{"compound": "BH2Cl on W(110)", "method": "detailed balance with unit sticking on RPBE//rev-vdW-DF2", "remark": "the same calculation in rev-vdW-DF2 missed its lab check on binding energies", "desorption rate constant at 200 °C, log10(k/s⁻¹)": -4.8, "desorption rate constant at 300 °C, log10(k/s⁻¹)": -1.0, "desorption rate constant at 400 °C, log10(k/s⁻¹)": 1.7}
{"compound": "AlHF2 adsorbed on Al-terminated Al3Ta(110)", "method": "detailed balance with unit sticking on rev-vdW-DF2", "remark": "this method missed its lab check on binding energies", "desorption rate constant at 200 °C, log10(k/s⁻¹)": -4.3, "desorption rate constant at 300 °C, log10(k/s⁻¹)": -0.6, "desorption rate constant at 400 °C, log10(k/s⁻¹)": 2.0}